Simulation summary

1. Cu2SiTe3 (Cc): HSE06 hybrid DFT formation energy from the elements -0.20 eV/atom
2. Ga$_8$Ti$_7$OsO$_{28}$ (P1, No. 1): HSE06 hybrid DFT formation energy from the elements -2.37 eV/atom
3. Ag$_8$PbMg$_{16}$CdGa$_6$S$_{32}$ (P1, No. 1): r2SCANh formation energy from the elements -1.13 eV/atom
4. inverse trirutile Cr2WO6 (P42/mnm): r2SCAN+U formation energy from the elements -2.32 eV/atom